At the r2SCAN meta-GGA level, SnSi5N8 (Pm) (+6.75% shear strain between [010] and [001]) shows a strong-absorption onset (α = 10 μm⁻¹) of 4.850 eV, a spectral reflectance at 589 nm of 12.74 %, a real refractive index (589 nm) of 2.110, an Im(ñ) at 589 nm of 0.000, a real refractive index (193 nm) of 2.520 and an Im(ñ) at 193 nm of 0.443.
According to DFT (PBEsol), Bi4MgO8 (No. 2) has a strong-absorption onset (α = 10 μm⁻¹) of 1.197 eV, a spectral reflectance at 589 nm of 19.34 %, a real refractive index (589 nm) of 2.434, an Im(ñ) at 589 nm of 0.527, a real refractive index (193 nm) of 1.739 and an Im(ñ) at 193 nm of 1.789.
According to HISS, ClPPbSr (No. 25) has a strong-absorption onset (α = 10 μm⁻¹) of 2.408 eV, a spectral reflectance at 589 nm of 24.15 %, a real refractive index (589 nm) of 2.928, an Im(ñ) at 589 nm of 0.106, a real refractive index (193 nm) of 1.156 and an Im(ñ) at 193 nm of 1.384.
At the rev-vdW-DF2 level, Mo3Se12W (No. 8) shows a strong-absorption onset (α = 10 μm⁻¹) of 0.905 eV, a spectral reflectance at 589 nm of 45.32 %, a real refractive index (589 nm) of 3.440, an Im(ñ) at 589 nm of 2.335, a real refractive index (193 nm) of 1.220 and an Im(ñ) at 193 nm of 1.194.
According to PBE0, Be4HgS5 (No. 82) has a strong-absorption onset (α = 10 μm⁻¹) of 5.107 eV, a spectral reflectance at 589 nm of 15.86 %, a real refractive index (589 nm) of 2.324, an Im(ñ) at 589 nm of 0.000, a real refractive index (193 nm) of 2.371 and an Im(ñ) at 193 nm of 0.318.
According to B1WC, AuCs5O2Se (No. 123) (in the Cs5AuO2Te lattice) has a strong-absorption onset (α = 10 μm⁻¹) of 3.505 eV, a spectral reflectance at 589 nm of 9.669 %, a real refractive index (589 nm) of 1.903, an Im(ñ) at 589 nm of 0.000, a real refractive index (193 nm) of 1.587 and an Im(ñ) at 193 nm of 0.769.
According to evGW0@r2SCAN, AgInTe2 (No. 33) has a strong-absorption onset (α = 10 μm⁻¹) of 1.983 eV, a spectral reflectance at 589 nm of 32.71 %, a real refractive index (589 nm) of 3.525, an Im(ñ) at 589 nm of 0.692, a real refractive index (193 nm) of 1.407 and an Im(ñ) at 193 nm of 2.156. Experimentally, AgInTe2 (chalcopyrite, I-42d) has a refractive index of 3.4.
At the DFT (PBEsol) level, AgAlGeS4 (No. 82) (+1% axial strain in the [001] direction) shows a strong-absorption onset (α = 10 μm⁻¹) of 2.422 eV, a spectral reflectance at 589 nm of 25.89 %, a real refractive index (589 nm) of 3.071, an Im(ñ) at 589 nm of 0.017, a real refractive index (193 nm) of 2.244 and an Im(ñ) at 193 nm of 1.767.
At the r2SCAN meta-GGA level, SrGe3Te4 (Pm) shows a strong-absorption onset (α = 10 μm⁻¹) of 1.156 eV, a spectral reflectance at 589 nm of 46.45 %, a real refractive index (589 nm) of 4.083, an Im(ñ) at 589 nm of 2.159, a real refractive index (193 nm) of 1.134 and an Im(ñ) at 193 nm of 1.945.
According to HSE06 hybrid DFT, CdGeO5Sc2 (No. 156) has a strong-absorption onset (α = 10 μm⁻¹) of 3.173 eV, a spectral reflectance at 589 nm of 17.42 %, a real refractive index (589 nm) of 2.433, an Im(ñ) at 589 nm of 0.000, a real refractive index (193 nm) of 2.602 and an Im(ñ) at 193 nm of 1.458.
According to r2SCAN+D3(BJ), CaSbO3 (R-3) (on the lattice of CaBiO3) has a strong-absorption onset (α = 10 μm⁻¹) of 2.287 eV, a spectral reflectance at 589 nm of 23.54 %, a real refractive index (589 nm) of 2.882, an Im(ñ) at 589 nm of 0.074, a real refractive index (193 nm) of 1.863 and an Im(ñ) at 193 nm of 1.278.
According to HSE06 hybrid DFT, As2Ba5OSe (No. 123) has a strong-absorption onset (α = 10 μm⁻¹) of 2.145 eV, a spectral reflectance at 589 nm of 27.45 %, a real refractive index (589 nm) of 3.143, an Im(ñ) at 589 nm of 0.405, a real refractive index (193 nm) of 1.527 and an Im(ñ) at 193 nm of 1.393.
According to GW (G0W0@r2SCAN), GeHg2Se4 (No. 121) has a strong-absorption onset (α = 10 μm⁻¹) of 2.474 eV, a spectral reflectance at 589 nm of 27.20 %, a real refractive index (589 nm) of 3.154, an Im(ñ) at 589 nm of 0.274, a real refractive index (193 nm) of 2.000 and an Im(ñ) at 193 nm of 1.637.
At the evGW0@r2SCAN level, O4Sr3Zn (No. 38) (in the Ba3ZnO4 lattice) shows a strong-absorption onset (α = 10 μm⁻¹) of 4.030 eV, a spectral reflectance at 589 nm of 8.341 %, a real refractive index (589 nm) of 1.812, an Im(ñ) at 589 nm of 0.000, a real refractive index (193 nm) of 2.114 and an Im(ñ) at 193 nm of 0.518.
At the r2SCAN meta-GGA level, Ge2Li2Se3 (No. 12) shows a strong-absorption onset (α = 10 μm⁻¹) of 1.660 eV, a spectral reflectance at 589 nm of 43.15 %, a real refractive index (589 nm) of 4.451, an Im(ñ) at 589 nm of 1.266, a real refractive index (193 nm) of 1.488 and an Im(ñ) at 193 nm of 1.756.
According to DFT (PBEsol), AuGaOS (No. 14) has a strong-absorption onset (α = 10 μm⁻¹) of 2.758 eV, a spectral reflectance at 589 nm of 24.28 %, a real refractive index (589 nm) of 2.942, an Im(ñ) at 589 nm of 0.046, a real refractive index (193 nm) of 1.692 and an Im(ñ) at 193 nm of 1.727.